DFT results

r2SCAN-D4//ωB97X-D3(BJ) gives the reactant complex of the gas-phase ligand exchange BH(CH3)2 + BH3 → BH2CH3 + BH2CH3 (in the singlet electronic state) (remark: not checked against measurements) an enthalpy relative to the separated reactants at 298 K of -153.5 kJ/mol.

PW6B95-D3(BJ)//ωB97X-D3(BJ) gives the protonolysis reaction Al(C2H5)(NH2)2(g) + NH3(g) → Al(NH2)3(g) + C2H6(g) (remark: the same calculation in ωB97M-V missed its lab check on activation energies) an enthalpic barrier at 298 K from infinitely separated reactants along the singlet reaction path of 42.6 kJ/mol.

rev-vdW-DF2 predicts that the band of the Si-O stretch of OH bonded to Si (mixed with the Si-O stretch of O bonded to Hf and Si; one mode per cell) at the reacting site before the step (O)2Hf(NEtMe)2* + H2O → (O)2Hf(NEtMe)(OH)* + HNEtMe (earlier: Hf(NEtMe)4 binds at O-H and loses NEtMe as HNEtMe, then the grafted group loses NEtMe as HNEtMe to another O-H) on amorphous SiO2 slab bearing 4.1 OH per square nanometer of surface (1.5 nm² surface cell) (remark: not checked against measurements; one small patch, and a learned potential made the glass) has an infrared band strength per cell for out-of-plane polarisation of 11 km/mol.

RPBE//rev-vdW-DF2 gives the reaction Co(Me-amd)2* → Co(CH3NC(CH2)NCH3)(Me-amd)* + H* on Si-terminated CoSi2(111) precovered with 2.0 Me-amd per nm² (1.49 nm² cell, Me-amd: N,N'-dimethylacetamidinate) (remark: the layer rearranges into a higher form than its reference, and a lower one may exist; the reactant is unbound in this method, so this means little) a reaction barrier measured from the adsorbed reactant of 1.17 eV.

optB88-vdW//rev-vdW-DF2 predicts that the decomposition of surface-bound MoCl4 to surface-bound MoCl3 and Cl on Mo(321) with 10.8 coadsorbed O atoms per nm² (supercell area of 1.11 nm²) (remark: the same calculation in rev-vdW-DF2 missed its lab check on clean surfaces' barriers; the layer rearranges into a higher form than its reference, and a lower one may exist; it may split as it lands) has a reaction barrier measured from the adsorbed reactant of 0.38 eV.

HSE06 gives a pair made of Y on the Hf site and a Li interstitial defect (Y(Hf)–Li(i)) in monoclinic HfO2 (space group P2_1/c) (charge -1, spin 1/2, about C1 symmetry, nucleus: Hf with 7 O at 2.05 to 2.23 Å, 3.31 Å from the atom with the most spin) (remark: hardly checked against measurements for such a metal; this charge is never the stable one; the orbital term is left out, and may be large; the isotropic part lacks core polarization) a Hf-177 isotropic HFCC of 16.7 MHz and a dipolar ¹⁷⁷Hf hyperfine coupling constant T (A∥ = a_iso + 2T) of -0.85 MHz.

HSE06-D3(BJ)//r2SCAN+rVV10 gives the reaction O-H* + O-HfCl3* → (O)2HfCl2* + HCl (later ligand exchange; following O-H* + HfCl4 → O-HfCl3* + HCl; the grafted Hf is bonded to two O and one OH of the surface) on monoclinic ZrO2(001) ALD starting surface with 7.5 bridging hydroxyls (OH) per nm² (1.07 nm² supercell) (remark: r2SCAN+rVV10 missed its lab check on barriers; a lower path may exist; the path ends above the lowest product, and the step's own rise may be far lower; the saddle may be that of another motion) an overall kinetic barrier for reaction and desorption (largest cumulative climb between any state and a later one) of 2.34 eV.

r2SCAN with HSE06 band edges predicts that Rh on the Zr site (Rh(Zr)) in O4 Si1 Zr1 (space group I4_1/amd) has a ZPL energy for electron capture by the 0 charge state of 4.41 eV, an E_rel (e⁻ capture at q = 0) of 0.72 eV, a mean energy of the phonons coupled to electron capture by a center of charge 0 of 94 meV, a S (Huang–Rhys, lower bound) for e⁻ capture at q = 0 of 7.6, a classical ΔE_b for nonradiative electron capture at charge 0 of 4.76 eV and a PL band width W(300 K) for electron capture by the 0 state of 0.63 eV.